DFT results

We ran r2SCAN with HSE06 band edges on tin substituting for magnesium in rock salt MgO (atoms exchanged with reservoirs of the pure elements) (remark: an unsure finite-size correction; not checked against measurements) and found that its defect formation energy E^f for a mid-gap Fermi level is 4.73 eV and its equilibrium charge state for a mid-gap Fermi level is 2 e. When the reaction O-H* + Hf(OiPr)4 → O-Hf(OiPr)3* + iPrOH (Hf(OiPr)4 = tetraisopropoxohafnium) at a full inhibitor layer of acetic acid (bound by AcOH + OH* → C2H3O2* + H2O; 3.4 per nm²), less one molecule per cell, on amorphous SiO<sub>2</sub> with 4.1 OH/nm² (cell footprint 1.45 nm², gas pressure set to 10 Pa) is calculated with transition-state theory on rev-vdW-DF2//r2SCAN+rVV10 (remark: not checked against measurements; an unconfirmed saddle; one patch of a glass that a learned potential made; the slab has a lower form; with estimated vibrations), the Arrhenius activation energy of the reaction from the adsorbed state at 250 °C is 0.59 eV, the log10 of the forward rate constant from the adsorbed state (s⁻¹) at 250 °C is 7.4, the lg(k<sub>rev</sub>/s⁻¹), T = 250 °C is 6.6 and the log10 of the probability of reaction per gas-surface collision at 250 °C is -0.7. When the reaction SiCl2I2* → SiClI2* + Cl* on Si-terminated tetragonal WSi2(112) is calculated with optB88-vdW//rev-vdW-DF2 (remark: the same calculation in rev-vdW-DF2 missed its lab check; further bonds break past the saddle), the transition-state level on the energy profile, with the gas-phase reactant as zero is -0.96 eV. We ran harmonic transition-state theory on optB88-vdW//rev-vdW-DF2 on the reaction CH3CHO* + O* → CH2CHO* + OH* on Ru(0001) (remark: the same calculation in rev-vdW-DF2 missed its lab check on barriers) and found that its log10 of the forward rate coefficient in s⁻¹ per surface site at 200 °C, for unit coverages of the reactants is 1.8, its log10 of the forward rate coefficient in s⁻¹ per surface site at 300 °C, for unit coverages of the reactants is 3.8, its log10 of the forward rate coefficient in s⁻¹ per surface site at 400 °C, for unit coverages of the reactants is 5.3 and its log10 of the reverse reaction rate per site in s⁻¹ at unit coverages and 300 °C is 6.3. We ran rev-vdW-DF2 with HSE06 band edges on zinc substituting for titanium in tetragonal perovskite PbTiO<sub>3</sub> (atoms exchanged with reservoirs of the pure elements) (remark: not checked against measurements) and found that its defect formation energy E^f for a mid-gap Fermi level is 5.38 eV and its equilibrium charge state for a mid-gap Fermi level is -2 e. When gaseous YI2 (name: yttrium diiodide) is calculated with CCSD(T)//ωB97X-D3(BJ) (remark: not checked against measurements; probably a little low, as the bonds to iodine come out too short), the electron affinity (vertical) is 1.64 eV and the vertical electron detachment energy of the anion is 1.79 eV. When the gas-phase reaction Zr(NMe2)3(OCH2CF3) → Zr(NMe2)3 + OCH2CF3 is calculated with PBE0-D3(BJ), the R(Zr-O_LG) in the reactant, LG = leaving group is 1.978 angstrom, the overall Wiberg-Mayer bond order between the leaving ligand and the rest of the complex is 0.81, the relaxed bond force constant k<sub>relaxed</sub> for the bond that dissociates is 278 N/m, the Σq_Bader over the atoms of the leaving ligand, reactant state is -0.73 e and the unrelaxed electronic dissociation energy is 516 kJ mol⁻¹. We ran LDA on Ga-doped rutile TiO<sub>2</sub> (3 Ga on Ti sites and 1 on interstitial sites per 12 f.u.) (lowest-energy configuration found, relaxed to zero stress, space group P1, ideal rutile axes with a ≤ b, single domain at 0 K and constant strain) (remark: the same calculation in r2SCAN+rVV10 missed its lab check; the rutile cell can't hold a distortion that may lower it; undoped rutile TiO2 comes out much too soft) and found that its smallest eigenvalue of the static dielectric tensor is 46.4, its intermediate principal component of the diagonalized static dielectric tensor is 64.4 and its maximum static dielectric eigenvalue ε<sub>max</sub> is 81.3. When NaCl-type MgO with 4 Be substituted for Mg per 16 formula units (one quasi-random cell, (001) film clamped to the lattice of VN, space group P1, pseudocubic axes a ≤ b) is calculated with PBEsol on r2SCAN+rVV10 geometries (remark: this method missed its lab check), the optical dielectric constant ε<sub>opt</sub> (E ∥ a) is 3.15, the optical dielectric constant along the b axis is 3.16 and the c-axis electronic dielectric constant is 3.18. When an O atom (bonded to 2 In and 1 Ga at 1.84 to 2.06 Å) in amorphous In-Ga-Zn-O (In:Ga:Zn = 4:1:1) (defect-free, melt-quenched sample 3) is calculated with r2SCAN with semicore states (remark: such values missed their lab check; a learned potential made the glass), the C_Q (e²qQ/h) of ¹⁷O is 4.09 MHz. We ran RPBE ΔSCF on r2SCAN+rVV10 geometries on a Si atom (in C3H9Si; bonded to 3 C, and to N of the surface) of reacted SiHMe3 (split into C3H9Si (on N) and H (on Ta)) on adsorbate-free cubic-phase TaN(100) with structural distortion (coverage = 0.65/nm2) (remark: its lab check passed, but had no case like this; the thin slab distorts; the surface is metastable, as it has a lower form; the slab is probably too thin, so it may be 0.4 eV off; other products may be lower) and found that its BE(Si 2p3/2) relative to the Fermi edge with single-line experimental calibration is 101.31 eV. When GaCl<sub>3</sub> on β-Si<sub>3</sub>N<sub>4</sub>(0001) with surface coverages of 6.0 NH<sub>2</sub>/nm² and 6.0 NH/nm² (intact molecule, surface coverage 0.67 nm^-2) is calculated with r2SCAN+rVV10, the net Bader charge of the adsorbate is -0.21 e and the adsorbate-induced shift of the vacuum level is 1.41 eV. We ran r2SCAN+rVV10//rev-vdW-DF2 on the elementary step Al(CH<sub>2</sub>CHCH<sub>2</sub>)Cl* → Al(CH<sub>2</sub>CHCH<sub>2</sub>)* + Cl* at the Al/Ni-terminated (110) surface of NiAl (remark: the same calculation in rev-vdW-DF2 missed its lab check) and found that its E<sub>TS</sub> − E<sub>IS</sub>, with the adsorbed reactant as initial state is 0.62 eV. We ran r2SCAN on a substitutional nitrogen impurity (N_O) in amorphous In-Ga-Zn-O of composition In:Ga:Zn = 1:4:1 (charge +1, as N bonded to an O, with O bonded to Ga at 1.88 Å, Zn at 2.05 Å, and N bonded to Zn at 1.85 Å, Ga at 1.85 Å) (remark: a learned potential made the glass) and found that its O-N bond length is 1.505 angstrom, its highest harmonic frequency from a partial Hessian of the defect atoms only is 821 cm-1, its q<sub>Bader</sub> of that O is -0.89 e and its q<sub>Bader</sub> of that N is -0.83 e. When magnesium in an interstitial position in ordered Hf<sub>0.5</sub>Zr<sub>0.5</sub>O<sub>2</sub> (No. 2) (alloy with an ordered atomic arrangement) is calculated with DD-RSH-CAM, the nearest-neighbour distance d<sub>NN</sub> of Mg (neighbour: O), charge +2 is 1.88 angstrom, the nearest-neighbour distance d<sub>NN</sub> of Mg (neighbour: O), charge +1 is 1.90 angstrom and the nearest-neighbour distance d<sub>NN</sub> of Mg (neighbour: O), charge 0 is 1.91 angstrom. When aqueous-phase [NiCl<sub>2</sub>(H<sub>2</sub>O)<sub>4</sub>] (octahedrally coordinated, triplet spin state) is calculated with ωB97M-V/SMD//B3LYP-D4 with no outer waters, the E<sub>HOMO</sub> is -9.389 eV, the ε<sub>LUMO</sub> (orbital may be diffuse) is 0.582 eV, the implicit solvation energy is -131.3 kJ mol⁻¹ and the dipole moment is 9.58 D. We ran r2SCAN+rVV10 on a full inhibitor layer of methanesulfonic acid (bound by MeSO3H → CH3SO3* + ½ H2) on TiN (100), bare (1.78 nm² supercell, coverage of 5.6 molecules/nm²) and found that its ⟨d(O–Ti)⟩ for bonds to the surface is 2.04 angstrom, its mean net Bader charge of the largest adsorbed fragment per molecule is -0.70 e and its change in the cell's dipole moment from the uninhibited surface (positive if its positive end points outward) is -1.26 e Å. We ran harmonic transition-state theory on optB88-vdW//rev-vdW-DF2 on the reaction of adsorbed cyclo[C(CCHO)CCHCHCH] with adsorbed O to adsorbed cyclo[C(CCO)CCHCHCH] and OH on Rh(211) (remark: the same calculation in rev-vdW-DF2 missed its lab check on barriers) and found that its log10 of the forward rate coefficient in s⁻¹ per surface site at 200 °C, for unit coverages of the reactants is 0.4, its log10 of the forward rate coefficient in s⁻¹ per surface site at 300 °C, for unit coverages of the reactants is 2.7, its log10 of the forward rate coefficient in s⁻¹ per surface site at 400 °C, for unit coverages of the reactants is 4.3 and its log10 of the reverse reaction rate per site in s⁻¹ at unit coverages and 300 °C is 0.2. We ran r2SCAN on a Ga atom (bonded to 4 O at 1.86 to 1.88 Å) in amorphous InGaZnO4 of low density (5.53 g/cm³) (defect-free, quenched sample 2) (remark: such values missed their lab check; a learned potential made the glass) and found that its ⁷¹Ga quadrupole coupling C_Q (eQV_zz/h) is -15.9 MHz and its η (EFG) is 0.30. We ran optB88-vdW//r2SCAN+rVV10 on the reaction MoO2(acac)2 → MoO2(acac)2* (between the inhibitors; MoO2(acac)2 = bis(acetylacetonato)dioxomolybdenum) at a full inhibitor layer of bis(dimethylamino)dimethylsilane (bound by SiMe2(NMe2)2 → SiC6H17N2* + ½ H2; 2.0 per nm²) on bare Mo(110) (1.54 nm² cell) (remark: not checked against measurements; the adsorbed precursor is ionized, so this holds only at about one per cell; the inhibitors move aside, over an unknown barrier; the top may be a constrained point on the way into the layer) and found that its E<sub>TS</sub> − E<sub>IS</sub>, with the adsorbed state as initial state (IS) is 1.36 eV. When Sc<sub>5</sub>Ge<sub>3</sub> (No. 193) (DFT-r2SCAN optimised crystal structure) is calculated with LAK + Boltzmann transport with a constant relaxation time (remark: the same calculation in r2SCAN missed its lab check on Hall coefficients for a constant mean free path), the 295 K ordinary Hall coeff. (low field, B along a, − for electrons, + for holes) is -3.53 ×10⁻¹⁰ m³/C, the ordinary part of the weak-field Hall coefficient at 295 K for H//c (R<sub>H</sub> < 0 if electron-like) is -2.72 ×10⁻¹⁰ m³/C and the ordinary ⟨R<sub>H</sub>⟩ (295 K, B → 0, orientation average) is -3.26 ×10⁻¹⁰ m³/C. When diffusion of the Si vacancy along the coincidence interface of tetragonal WSi2(110) with N-terminated TiN(111) (surface cell ratio 4:9, misorientation 0.2°, ε1 = 1.2% and ε2 = 0.4% in TiN) is calculated with r2SCAN (remark: this method missed its lab check; an idealized interface), the defect segregation energy with respect to bulk WSi<sub>2</sub> (negative = bound) is -1.27 eV. We ran PBEsol ΔSCF on r2SCAN+rVV10 geometries on a Cl atom (bonded to Ta) of intact adsorbed TaCl5 on bare Ir(111) slab (coverage = 0.98/nm2) (remark: not checked against measurements; a charge-transfer final state, so the main line may lie higher) and found that its Cl 2p3/2 binding energy shift relative to Cl bonded to Ta in gas-phase TaCl<sub>5</sub> (2.27 Å from its heavy neighbor), with the adsorbate-free surface's work function added is -2.58 eV. We ran r2SCAN+rVV10//rev-vdW-DF2 on TaF5* + AlCl3* -> AlCl3F* + TaF4* on Al-terminated Al3Ta (110) (remark: the same calculation in rev-vdW-DF2 missed its lab check) and found that its ΔE‡ from the separately adsorbed reactants is 0.29 eV.